Simulation summary

r²SCAN with HSE06 band edges predicts that amorphous HfSiO4 with a largely disordered IrLa overlayer, interfacial oxygen 2 nm⁻² (remark: a learned potential made the glass; doubtful) has a p-type Schottky barrier of 4.943 eV.
r²SCAN with HSE06 band edges predicts that Ru3Sr on amorphous HfO2 (remark: a learned potential made the glass; doubtful) has a p-type Schottky barrier of 4.626 eV.
r²SCAN with HSE06 band edges predicts that amorphous Al2O3 with an In3La overlayer (remark: a learned potential made the glass; doubtful) has a p-type Schottky barrier of 4.649 eV.
r²SCAN with HSE06 band edges predicts that amorphous HfO2 with a crystalline W3YN4 overlayer, interfacial oxygen 4.5 nm⁻² (remark: a learned potential made the glass; doubtful) has a p-type Schottky barrier of 3.544 eV.
r²SCAN+rVV10 with HSE06 band edges gives P63/mmc Hf(0001) on I23 Bi12SiO20(110) (remark: this method failed a lab check: a barrier's change between two metals on one substrate) a p-type Schottky barrier of 1.85 eV.
r²SCAN with HSE06 band edges gives amorphous Al2O3 with a W3Hf overlayer (remark: a learned potential made the glass; doubtful) a p-type Schottky barrier of 4.59 eV.
r²SCAN with HSE06 band edges gives crystalline AlHf on amorphous Al2O3 (remark: a learned potential made the glass; doubtful) a p-type Schottky barrier of 4.858 eV.
r²SCAN with HSE06 band edges predicts that largely disordered LaTi on amorphous ZrO2 with 7 O/nm² between them (remark: a learned potential made the glass; doubtful) has a p-type Schottky barrier of 4.439 eV.
r²SCAN with HSE06 band edges gives W3Sc on amorphous ZrO2 (remark: a learned potential made the glass; doubtful) a p-type Schottky barrier of 4.226 eV.
r²SCAN with HSE06 band edges predicts that amorphous ZrO2 with a crystalline Mo3AlN4 overlayer (remark: a learned potential made the glass; doubtful) has a p-type Schottky barrier of 4.205 eV.
r²SCAN with HSE06 band edges gives amorphous HfO2 with a crystalline CrTi overlayer, interfacial oxygen 4.5 nm⁻² (remark: a learned potential made the glass; doubtful) a p-type Schottky barrier of 4.213 eV.
r²SCAN with HSE06 band edges gives amorphous HfO2 with a crystalline HfNbC2 overlayer, interfacial oxygen 4.5 nm⁻² (remark: a learned potential made the glass; doubtful) a p-type Schottky barrier of 4.204 eV.
r²SCAN with HSE06 band edges predicts that crystalline V3HfN4 on amorphous HfSiO4 (remark: a learned potential made the glass; doubtful) has a p-type Schottky barrier of 4.605 eV.
r²SCAN with HSE06 band edges predicts that amorphous Al2O3 with a Ba3W overlayer (remark: a learned potential made the glass; doubtful) has a p-type Schottky barrier of 5.064 eV.
r²SCAN with HSE06 band edges gives crystalline TaAlN2 on amorphous ZrO2 (remark: a learned potential made the glass; doubtful) a p-type Schottky barrier of 4.116 eV.
r²SCAN with HSE06 band edges gives crystalline NbAlN2 on amorphous Al2O3 with 4.5 O/nm² between them (remark: a learned potential made the glass; doubtful) a p-type Schottky barrier of 3.81 eV.
r²SCAN with HSE06 band edges gives amorphous HfO2 with a La3Pt overlayer (remark: a learned potential made the glass; doubtful) a p-type Schottky barrier of 4.571 eV.
r²SCAN with HSE06 band edges predicts that amorphous HfO2 with a Pt3Cu overlayer (remark: a learned potential made the glass; doubtful) has a p-type Schottky barrier of 2.972 eV.
r²SCAN with hybrid band edges gives amorphous Ba0.8Ga0.2O0.94N0.1 in contact with 4H-SiC (remark: a learned potential made the glass) a hole injection barrier of 0.433 eV.
r²SCAN with HSE06 band edges predicts that amorphous HfO2 with a crystalline AuRu overlayer, interfacial oxygen 4.5 nm⁻² (remark: a learned potential made the glass; doubtful) has a p-type Schottky barrier of 2.352 eV.
r²SCAN with HSE06 band edges gives amorphous Al2O3 with a largely disordered LuZn overlayer, interfacial oxygen 2 nm⁻² (remark: a learned potential made the glass; doubtful) a p-type Schottky barrier of 4.891 eV.
r²SCAN+rVV10 with HSE06 band edges predicts that Pmmn RuB2 (001)/Pbca PdSe2 (001) (remark: this method failed a lab check: a barrier's change between two metals on one substrate) has a p-type Schottky barrier of 0.42 eV.
r²SCAN with hybrid band edges gives amorphous Si0.8Mg0.2O1.8 in contact with GaN (remark: a learned potential made the glass) a hole injection barrier of 1.803 eV.
r²SCAN+rVV10 with HSE06 band edges gives monolayer Bi2Se3 on TiTe2 (remark: this method failed a lab check: a barrier's change between two contacts, against spectra) a p-type Schottky barrier of 1.292 eV.
r²SCAN with HSE06 band edges predicts that crystalline AgTi on amorphous HfO2 (remark: a learned potential made the glass; doubtful) has a p-type Schottky barrier of 4.279 eV.
r²SCAN with hybrid band edges predicts that amorphous Be2P2O7 in contact with 4H-SiC (remark: a learned potential made the glass) has a hole injection barrier of 2.836 eV.
r²SCAN with HSE06 band edges predicts that FePt on amorphous ZrO2 (remark: a learned potential made the glass; doubtful) has a p-type Schottky barrier of 3.199 eV.
r²SCAN with hybrid band edges predicts that amorphous La0.8Si0.2O0.97N0.42 in contact with 4H-SiC (remark: a learned potential made the glass) has a hole injection barrier of 0.292 eV.
r²SCAN with HSE06 band edges gives amorphous Al2O3 with a Zr3In overlayer (remark: a learned potential made the glass; doubtful) a p-type Schottky barrier of 4.663 eV.
r²SCAN with dielectric-dependent hybrid r²SCAN band edges predicts that amorphous AlN in contact with Si (100) (remark: a learned potential made the glass; doubtful; this method failed its lab check) has a hole injection barrier of 2.19 eV. In experiments on the interface of Si with AlN, the valence band offset is 2.8 eV (in size, film, XPS).
r²SCAN with HSE06 band edges gives amorphous ZrO2 with a Cr3Hf overlayer (remark: a learned potential made the glass; doubtful) a p-type Schottky barrier of 4.071 eV.
r²SCAN with HSE06 band edges predicts that amorphous Al2O3 with a crystalline MoNbC2 overlayer, interfacial oxygen 4.5 nm⁻² (remark: a learned potential made the glass; doubtful) has a p-type Schottky barrier of 3.876 eV.